C6H14O5 [C2], at 6 GPa by rVV10 (remark: doubtful) -> hole mass (harmonic mean over directions) 2.037 m_e
orthorhombic MgZn₄S₃Se₂ [Imm2] by vdW-DF2 -> hole mass (harmonic mean over directions) 0.362 m_e
triclinic C₁₅H₃₀InN₃O₃S₃ [P1̄] by rVV10 (remark: doubtful: the cell isn't fully relaxed) -> hole mass (harmonic mean over directions) 4.741 m_e
orthorhombic Li₈SnGeO₈ [Amm2], +1.5% shear deformation between [010] and [001] by GGA-PBEsol -> hole mass (harmonic mean over directions) 1.501 m_e, median energy of the optical transitions 9.076 eV, energy relative to the unstrained cell 0.290 meV/atom, shear stress 0.616 GPa
rhombohedral LiAg₂InCl₆ [R3], fixed LiAg₂BiCl₆ cell by GGA-PBEsol (remark: doubtful) -> hole mass (harmonic mean over directions) 2.428 m_e
Na3VSSe3 [R3m] by GGA-PBEsol (remark: doubtful) -> hole mass (harmonic mean over directions) 3.880 m_e
orthorhombic TlPbBr₃ [Pnma] by r²SCAN -> hole mass (harmonic mean over directions) 0.758 m_e
CaIrO3-type Al₂O₃, at 3 gigapascals by GGA-PBEsol -> hole mass (harmonic mean over directions) 1.030 m_e